According to r²SCAN, Pd2EuP2 [No. 139] has a bulk modulus of 121 GPa.
According to r²SCAN, Ca2B2O5 [P21/c] has a bulk modulus of 92 GPa.
According to r²SCAN, La4SiO2 [No. 63] has a bulk modulus of 81 GPa.
At the r²SCAN level, Ru2La5 [No. 15] shows a bulk modulus of 40 GPa.
At the r²SCAN level, Au2Nb3N [No. 213] shows a bulk modulus of 230 GPa.
According to r2SCAN+rVV10, Ga2InBa2Sb4 [No. 12] has a bulk modulus of 38 GPa.
At the r²SCAN level, AuSbF6 [No. 2] shows a bulk modulus of 16 GPa.
According to r²SCAN, IrRhZr2 [No. 63] has a bulk modulus of 185 GPa.
According to r2SCAN+U+rVV10, C3H7MnNO6 [No. 33] has a bulk modulus of 30 GPa.
At the r²SCAN level, YCoNiGe2 [I-4m2] shows a bulk modulus of 126 GPa.
According to r²SCAN, Al5Rh4Ta [No. 123] has a bulk modulus of 202 GPa.
At the r²SCAN level, Y5Ru4Ag [P4/mmm] shows a bulk modulus of 102 GPa.
According to r²SCAN, ZrHf7O16 [No. 119] has a bulk modulus of 200 GPa.
At the r²SCAN level, CuNiMg4 [No. 124] shows a bulk modulus of 63 GPa.
According to r2SCAN+rVV10, Cu2GeTe4 [No. 121] has a bulk modulus of 39 GPa.
According to r²SCAN, NiAs-type NiBi [P63/mmc] has a bulk modulus of 102 GPa.
According to r²SCAN, Ca2IrCu3 [R-3m] has a bulk modulus of 100 GPa.
At the r²SCAN level, Ga5AgY6 [No. 65] shows a bulk modulus of 71 GPa.
At the r2SCAN+rVV10 level, C9H6CrO3 [No. 11] shows a bulk modulus of 13 GPa.
According to r²SCAN, CmPd3 [No. 221] has a bulk modulus of 134 GPa.
According to r²SCAN, double perovskite IrMgNd2O6 has a bulk modulus of 173 GPa.
At the r²SCAN level, Ni2YAs2 [No. 139] shows a bulk modulus of 126 GPa.
At the r2SCAN+U level, CoNiCuF6 [No. 15] shows a bulk modulus of 97 GPa.
According to r²SCAN, Ni2Mg5Sc4 [No. 10] has a bulk modulus of 52 GPa.